Calculated properties

| Formula | Space group | Case | Functional | Remark | Result |
|---|---|---|---|---|---|
| PbSnS₂ | Pmc2₁, no. 26 | - | HSE06+D3 | - | ΔEf -0.6 eV/atom |
| CoNi₆Zn | Fm-3m, no. 225 | - | r2SCAN | - | mean atomic volume 11 Å³/atom |
| Al₂V₂S₅ | R3m, no. 160 | - | HSE06 | - | calculated minimum direct band gap 1.84 eV |
| Ti₃Pt₃GaGeSi | Cm, no. 8 | - | isotropic Eliashberg theory in r2SCAN | - | superconducting critical temperature Tc (isotropic Migdal–Eliashberg, r2SCAN) 0.0 K |
| Ge₄SiS₆ | Cc, no. 9 | - | r2SCAN+rVV10 | - | ΔEf -0.3 eV/atom |
| RbTl₂LaS₃ | P2₁/m, no. 11 | - | r2SCAN+rVV10 | - | ΔEf -1.4 eV/atom |
| MgCo(CO3)2 | R-3 | temperature: 300 | Boltzmann equation in r2SCAN+U | without scattering by spins | κl,avg at T = 300 K from r²SCAN+U 10.6 W/(m K); smallest principal value of the lattice thermal conductivity tensor at 300 K from the Boltzmann transport equation with r²SCAN+U 9.75 W/(m K); r2SCAN+U Boltzmann-transport phonon thermal conductivity anisotropy factor (highest/lowest direction) at T = 300 K 1.13 |
| GeWO₄ | C2/m, no. 12 | - | r2SCAN | - | bulk modulus K 278 GPa |
| MoTeSe | Pbca | (001) surface | r2SCAN | - | VBM depth below vacuum 5.2 eV |
| LaLuSc₂O₆ (210) | Pmc2₁, no. 26 | - | r2SCAN | - | surface formation energy 1.5 J/m² |
| thallium bismuth selenide | R-3m, no. 166 | - | r2SCAN+rVV10 | - | mean atomic volume 30 Å³/atom |
| Cs2K4Pd3C6 | C2221 | temperature: 200 | Boltzmann equation in r2SCAN | - | lattice thermal conductivity (κxx + κyy + κzz)/3 at 200 K (r2SCAN, BTE) 2.63 W/(m K); smallest eigenvalue of the κL tensor at 200 K (r2SCAN-BTE) 0.55 W/(m K); max-to-min anisotropy ratio of the phonon thermal conductivity at 200 K from r²SCAN BTE calculations 6.83; ⟨Γ/ω⟩ (phonon BTE, r2SCAN, 200 K) 2.89 %; off-diagonal fraction κOD/κL at 200 K (BTE, r2SCAN) 35.52 % |
| LiBaAlTe₃ | Cmcm, no. 63 | - | r2SCAN | - | ΔEf -1.2 eV/atom |
| GaGeSe | R-3m, no. 166 | - | r2SCAN+D4 | - | crystallographic density Dx 5.08 g/cm³; E_hull (compound itself excluded from the hull) 8 meV per atom |
| MnCoSi₄ | Cmce, no. 64 | - | r2SCAN | - | mean atomic volume 12 Å³/atom |
| Lu2HfS5 | C2/m | temperature: 300 | r2SCAN+rVV10 | - | largest principal value of the r2SCAN BTE lattice thermal conductivity tensor at 300 K 9.01 W/(m K); mean κ_lat at 300 K with no phonon–isotope scattering (r2SCAN phonon BTE) 5.98 W/(m K); four-phonon scattering fraction for heat-carrying modes at 300 K from the Boltzmann transport equation with r2SCAN 8.0 %; κ-weighted median phonon MFP (r2SCAN, BTE, 300 K) 71.2 nm; lattice thermal conductivity along the a axis at 300 K from the Boltzmann transport equation with r2SCAN 2.68 W/(m K); lattice thermal cond. κ_latt ∥ b (T = 300 K, r2SCAN, Boltzmann eq.) 9.01 W/(m K) |
| Pb₂CdMnS₂Br₄ | C2/m, no. 12 | - | r2SCAN+U+rVV10 | - | mean atomic volume 26 Å³/atom |
| YScTe₂ | Pmma, no. 51 | - | r2SCAN | - | ΔEf -1.4 eV/atom |
| Ga3Mo4Se10S | P321 | - | MPB, on r2SCAN+rVV10 with the gap of HSE06 | - | minimum center-to-center spacing of two waveguides at a wavelength of 1550 nm 1008 nm |
| K₂BaYSe₃Br | P2₁/m, no. 11 | - | r2SCAN | - | net magnetization 0.0 μ_B/atom |
| CaLu₂O₄ | Fd-3m, no. 227 | - | r2SCAN0 | - | static k value 12 |
| Ta₈WRe₃Au₁₂ | P4/mmm, no. 123 | - | r2SCAN | - | ΔEf -0.1 eV/atom |
| CaY₄Ni₂Bi | I4/mcm, no. 140 | - | r2SCAN | - | crystallographic density Dx 5.95 g/cm³; E_hull (compound itself excluded from the hull) 81 meV per atom; cohesive energy of the solid 4.22 eV/atom; Fermi-level density of states 0.74 per eV per atom |
| FeIrSb₅Te | C2/m, no. 12 | - | r2SCAN | - | crystallographic density Dx 8.34 g/cm³; E_hull (compound itself excluded from the hull) 40 meV per atom; cohesive energy of the solid 3.54 eV/atom |
| zinc gallium telluride | I-4, no. 82 | temperature: 300 | Boltzmann equation in PET-MAD, on a structure that the potential relaxed and DFT didn't | - | relative coherence contribution to the lattice thermal conductivity at 300 K (BTE, machine-learned potential) 0.68 %; four-phonon scattering fraction for heat-carrying phonons at 300 K (BTE, MLIP) 6.9 %; Λ at κ_cum/κL = 0.5 (MLP-based phonon BTE, 300 K) 104.2 nm; BTE-calculated a-axis lattice thermal conductivity κL at T = 300 K using a machine learning potential (MLP) 5.85 W/(m K); MLIP-BTE κl ∥ b at 300 K 5.85 W/(m K); lattice thermal conductivity along the c axis at 300 K (BTE, MLIP) 6.64 W/(m K) |
| K₈BaMg₁₆Ga₆F₄₈ | Fm-3m, no. 225 | - | r2SCAN | - | mean atomic volume 13 Å³/atom |
| CuZnSe2 | R3m | wavelength: 633, thickness: 10 | PBEsol | - | a* (redness/greenness) 9; CIE b* -18; CIELAB chroma C*ab 20; integrated solar absorptance A_sol of an optically flat surface 59 %; daylight transmittance at a film thickness of 10 nm 89 %; energy width of the hyperbolic regime 0.00 eV |
| Cd₂TeO₅ | C2/c, no. 15 | - | r2SCAN | - | bulk modulus K 126 GPa |
| CaNd₃Te₄ (10-17) | R-3m, no. 166 | - | r2SCAN | - | work function 2.9 eV |
| Na4Li2O | P-3m1 | - | r2SCAN | - | calculated bandgap energy 0.0 eV |
| Ni₁₇O₂₄ | P2/m, no. 10 | - | r2SCAN+U, from the elastic constants | - | compressional wave speed in the polycrystal 6.40 km/s; polycrystalline shear wave velocity vs 3.72 km/s; elastic Debye temperature 560 K |
| LiMn₂Te₃ | R3m, no. 160 | - | r2SCAN | - | ΔEf -0.6 eV/atom |